Calculations on AlSiO3 (No. 162) with HISS yield a calculated E_gap of 7.61 eV.

With DFT (PBEsol), we obtain for ordered In0.5Al0.5Sb0.25As0.75 (No. 115) a calculated E_gap of 0.28 eV.

With HSE06 hybrid DFT, we obtain for Sr2Ni2InSn5 (Amm2) (remark: doubtful) a formation energy referenced to the I4mm phases of SrNiSn3 and SrNiIn3 of -13.10 meV per atom.

With PET-MAD-S 1.6 (machine-learned potential), we obtain for Mo3Si2 (P4/mbm) a ΔE_f of -0.23 eV/atom.

Calculations on K4HgSb2 (No. 166) with PET-OMAD-S+D3(BJ) (machine-learned potential) yield a C44 of 4.05 GPa, a Voigt-Reuss-Hill Poisson ratio ν_VRH of 0.311, a longitudinal sound velocity v_l (polycrystalline) of 2.614 km/s, a transverse sound velocity v_t of the polycrystalline aggregate of 1.369 km/s and a Debye temperature from elastic constants of 133.3 K.

Calculations on CsKH2S2 (Pm) (-1% biaxial strain in the (100) plane) with r2SCAN meta-GGA yield a V/N of 27.5 Å3/atom.

Calculations on NaTaSe2 (P-6m2) with DFT (PBEsol) yield a V/N of 20.0 Å3/atom.

Measurements on ZrS2 (P-3m1) find a band gap of 1.82 eV. With BEEF-vdW, we obtain for zirconium(IV) sulfide (No. 61) a calculated E_gap of 1.13 eV.

Calculations on V4Pd (No. 69) with PBEsol+DMFT yield a largest long-lived d-shell local moment in the paramagnetic state of 0.516 μB, a largest instantaneous d-shell magnetic moment of 2.025 μB and a quasiparticle mass enhancement of 1.415.

Calculations on ordered Ga0.8Al0.2P0.4Sb0.6 (No. 160) with HSE06 hybrid DFT (remark: doubtful) yield a calculated E_gap of 0.20 eV.

Calculations on ordered CuGa0.5Al1.5 (No. 115) with r2SCAN meta-GGA yield a ρ(300 K) of 4.8 micro-ohm cm.

Calculations on InGaN2 (R3m) (+2% biaxial strain in the (0001) plane) with r2SCAN meta-GGA yield an energy difference ΔE with respect to the unstrained lattice of 10.26 meV per atom and a mean in-plane normal stress in the tension-positive convention of 6.092 GPa.

With BEEF-vdW, we obtain for ordered MgSe0.8Te0.2 (No. 160) a ΔE_f of -1.19 eV/atom.

With r²SCAN+rVV10, we obtain for PbMg3SeTe3 (Pmm2) a ΔE_f of -0.87 eV/atom.

Calculations on Zn4InGaO7 (P63/mmc) (-3.6% biaxial strain in the (11-20) plane) with r2SCAN meta-GGA yield a frequency of the lowest Γ-point optical mode (negative values denote imaginary frequencies) of 22.79 cm-1, an average high-frequency dielectric constant of 4.114 and a polarization-averaged long-wavelength refractive index of 2.028.

Calculations on rock-salt indium(III) arsenide (+1% biaxial strain parallel to (001)) with HISS yield an average DOS within approximately ±0.2 eV of the Fermi level of 0.466 states/eV per atom, an average Fermi velocity of 8.871 10⁵ m/s, an energy difference ΔE with respect to the unstrained lattice of 2.054 meV per atom and a mean in-plane normal stress in the tension-positive convention of 1.574 GPa.

With DFT-LDA, we obtain for ZrCoNi4 (No. 216) (at 2.5 GPa) a net magnetic moment μ of 0.38 μ_B/atom.

With r²SCAN+D3(BJ), we obtain for Hf2ZrS2Te2Se2 (No. 12) an average distance between Se and its 3 nearest neighbours of 2.685 Å and an average distance between Te and its 3 nearest neighbours of 2.889 Å.

With r2SCAN meta-GGA, we obtain for Sc2SiSe (P4/mmm) a (ρλ)_ab of 32.71 10⁻¹⁶ Ω m² and a ρλ along the c-axis of 34.35 10⁻¹⁶ Ω m².

With DFT (PBEsol), we obtain for ZrV3C4 (No. 47) a frequency of the lowest Γ-point optical mode (negative values denote imaginary frequencies) of 87.78 cm-1.

With PET-OMAD-S (machine-learned potential), we obtain for chalcopyrite AuInTe2 a ΔE_f of -0.15 eV/atom.

Calculations on CaSnP2O8 (C2/m) with MACE-MPA-0 (machine-learned potential) yield a ΔE_f of -2.51 eV/atom.

Calculations on In4N2PSb (No. 156) (-1% biaxial strain parallel to (0001)) with r2SCAN meta-GGA (remark: without LO-TO splitting) yield an ω_max(Γ) of 507 cm-1.

Calculations on CaMg2Zn3 (No. 123) with HSE06 hybrid DFT yield an average DOS within approximately ±0.4 eV of the Fermi level of 0.333 states/eV per atom.

Calculations on Mo6CuAg (No. 200) with HSE06 hybrid DFT yield a ΔE_f of 0.39 eV/atom.

Calculations on 1T-chromium disulfide with r²SCAN+SOC yield a net magnetic moment μ of 0.71 μ_B/atom.

Calculations on Ba2P (No. 139) with DFT (PBEsol) (remark: doubtful) yield an average DOS within approximately ±0.4 eV of the Fermi level of 0.577 states/eV per atom.

With PET-OMAD-S+D3(BJ) (machine-learned potential), we obtain for Cu2ZrSeS2 (No. 8) a ΔE_f of -0.89 eV/atom.

Calculations on CuIn2SbSe2 (No. 119) (keeping the CuIn2AsSe2 lattice) with HISS yield a calculated E_gap of 0.83 eV.

With r2SCAN meta-GGA, we obtain for ordered Cu3Se0.5S1.5 (No. 146) a density of 5.957 g/cm^3, an avg. NN distance r_NN of 2.330 Å, a cell parameter a of 6.014 Å, a lattice constant c of 14.86 Å, an average distance between S and its 6 nearest neighbours of 2.367 Å and an average distance between Se and its 6 nearest neighbours of 2.474 Å.

With DFT (PBEsol), we obtain for CdIn2TeSSe2 (No. 1) a ΔE_f of -0.49 eV/atom.

With TM, we obtain for Hf4PtPd (No. 123) (+1.2% strain applied along the [001] axis) an average DOS within approximately ±0.2 eV of the Fermi level of 0.560 states/eV per atom, an energy difference ΔE with respect to the unstrained lattice of 0.784 meV per atom and a uniaxial stress σ (positive in tension) of 1.063 GPa.